{"compound": "Cu(111) (clean surface)", "system": "full inhibitor layer of 2,2,6,6-tetramethyl-3,5-heptanedione (enol) (bound by Hthd → C11H19O2* + ½ H2), 1.48 nm² slab cell, inhibitor loading 1.3 molecules/nm²", "method": "r2SCAN+rVV10", "mean surface-adsorbate O-Cu bond length [Å]": 2.15, "mean Bader (QTAIM) charge of a molecule's largest adsorbed fragment [e]": -0.82, "change in surface dipole moment per simulation cell from the uninhibited surface (positive when its positive end faces outward) [e Å]": 1.36}